Computed values

crystal & functional & remark & energy of the substitutional Ag above the most stable state of Ag there [eV] & energy of the pair of substitutional Ag and a vacancy on Rh sites above the most stable state of Ag there [eV] \\
\hline
Ag diffusion in bulk fcc Rh & GGA-PBEsol & the same calculation in r2SCAN missed its lab check & 0.00 & 1.84 \\